Crystal  Symmetry  Method  Result
Ga4Al2PSb5  R3  HSE06  computed energy band gap 0.6 eV
Zn3V2O8  R-3m  RPA@r2SCAN  formation energy per atom -2.0 eV/atom